With r2SCAN+rVV10, we obtain for Cd at the Au position in tetragonal Lu2Au2In in P4/mbm (1/12 substitution) a substitution energy of 1.30 eV.
With LDA, we obtain for Cl at the O position in hexagonal Bi3Se3O in P63/m (1/4 substitution) (remark: doubtful: it includes the strain energy of another functional's geometry) a substitution energy of 1.59 eV.
With MACE-MPA-0+D3(BJ) (machine-learned potential), we obtain for Pb at the Ga position in monoclinic AgZn2GaSe4 in Pm (1/4 substitution) a substitution energy of 0.91 eV.
With r2SCAN+rVV10+SOC, we obtain for Sn at the Zr position in Th3P4-type zirconium(IV) nitride (1/12 substitution) a substitution energy of 5.77 eV.